Simulation summary

Task: estimate the harmonic transition-state theory on RPBE//rev-vdW-DF2 result for *CCCHO + *O → *CCCO + *OH on Rh(100).
Answer: base-10 logarithm of the per-site forward rate constant in s⁻¹ at 200 °C and unit coverages 4.6, base-10 logarithm of the per-site forward rate constant in s⁻¹ at 300 °C and unit coverages 6.3, base-10 logarithm of the per-site forward rate constant in s⁻¹ at 400 °C and unit coverages 7.4 and log10 of the reverse rate constant in s⁻¹ at 300 °C, per site at unit coverages 2.7

Q: What does harmonic transition-state theory on r²SCAN+rVV10//rev-vdW-DF2 give for the reaction Ir(CH2CHCH2)3* + O* → Ir(CH2CHCH2)2* + CH2CH(CH2)O* on Ir(211) precovered with 7.7 O per nm² (A = 1.82 nm²) (remark: the same calculation in rev-vdW-DF2 missed its lab check on clean surfaces' barriers; the barrier may be too low, as DFT didn't follow the whole path; DFT didn't follow the whole path; may be too fast, as any rise to the separated fragments isn't counted)?
A: The base-10 logarithm of the per-site forward rate constant in s⁻¹ at 200 °C and unit coverages is -13.0, the base-10 logarithm of the per-site forward rate constant in s⁻¹ at 300 °C and unit coverages is -8.4 and the base-10 logarithm of the per-site forward rate constant in s⁻¹ at 400 °C and unit coverages is -5.1.

Task: estimate the harmonic transition-state theory on r²SCAN+rVV10//rev-vdW-DF2 result for the reaction Mo(CH2CHCH2)Cp(CO)2* → Mo(CH2CHCH)Cp(CO)2* + H* on Mo(110) precovered with 11.4 O per nm² (A = 1.75 nm²) (remark: the same calculation in rev-vdW-DF2 missed its lab check on clean surfaces' barriers; the layer rearranges into a higher form than its reference, and a lower one may exist; the layer has a lower arrangement that the search missed; may be too fast, as any rise to the separated fragments isn't counted).
Answer: log10 k_f(200 °C) in s⁻¹ 8.1, log10 k_f(300 °C) in s⁻¹ 8.9 and log10 k_f(400 °C) in s⁻¹ 9.5

Q: What does harmonic transition-state theory on r²SCAN+rVV10//rev-vdW-DF2 give for the HCOOH* → HCOO* + H* step on the (0001) facet of Ru precovered with 1.3 DMPD per nm² (1.59 nm² cell, dmpd: 2,4-dimethylpentadienyl) (remark: the same calculation in rev-vdW-DF2 missed its lab check on clean surfaces' barriers)?
A: The log10 k_f(200 °C) in s⁻¹ is 13.0, the log10 k_f(300 °C) in s⁻¹ is 13.1, the log10 k_f(400 °C) in s⁻¹ is 13.1 and the log10 of the reverse rate constant in s⁻¹ at 300 °C, per site at unit coverages is 0.7.

Task: estimate the harmonic transition-state theory on rev-vdW-DF2 result for the reaction Ru(dmbd)(CO)3* → Ru(CO)3* + dmbd* on Al-terminated RuAl(100) precovered with 4.3 C2H5 per nm² (1.61 nm² cell, dmbd: 2,3-dimethylbutadiene) (remark: this method missed its lab check on clean surfaces' barriers; a lower path may have been missed; DFT didn't follow the whole path; may be too fast, as any rise to the separated fragments isn't counted).
Answer: log10 k_f(200 °C) in s⁻¹ -2.9, log10 k_f(300 °C) in s⁻¹ -0.1, log10 k_f(400 °C) in s⁻¹ 1.9 and log10 of the reactive sticking coefficient at 300 °C, neglecting site blocking by the layer -13.6

Q: What does harmonic transition-state theory on rev-vdW-DF2 give for the elementary step CNH* + * → CN* + H* on NiAl(100) with Al termination (remark: this method missed its lab check on barriers)?
A: The log10 k_f(200 °C) in s⁻¹ is -2.2, the log10 k_f(300 °C) in s⁻¹ is 0.6, the log10 k_f(400 °C) in s⁻¹ is 2.6 and the log10 of the reverse rate constant in s⁻¹ at 300 °C, per site at unit coverages is -0.2.

Q: What does harmonic transition-state theory on r²SCAN+rVV10//rev-vdW-DF2 give for the reaction Al(C2H5)3I* → Al(C2H5)2I* + C2H5* on Al-terminated D0₂₃-ZrAl3(110) (remark: the same calculation in rev-vdW-DF2 missed its lab check on barriers; an earlier saddle may be higher; a reactant or product has no intact minimum)?
A: The log10 k_f(200 °C) in s⁻¹ is 7.1, the log10 k_f(300 °C) in s⁻¹ is 8.0 and the log10 k_f(400 °C) in s⁻¹ is 8.6.

Q: What does harmonic transition-state theory on r²SCAN+rVV10//rev-vdW-DF2 give for the reaction MoH2Cp2* → MoH2(cyclo[CCHCHCHCH])(Cp)* + H* on Si-terminated tetragonal MoSi2(112) precovered with 3.6 N(CH3)2 per nm² (A = 1.65 nm²) (remark: the same calculation in rev-vdW-DF2 missed its lab check on clean surfaces' barriers; may be too fast, as any rise to the separated fragments isn't counted)?
A: The log10 k_f(200 °C) in s⁻¹ is -2.0, the log10 k_f(300 °C) in s⁻¹ is 0.4, the log10 k_f(400 °C) in s⁻¹ is 2.1 and the log10 of the reactive sticking coefficient at 300 °C, neglecting site blocking by the layer is -11.8.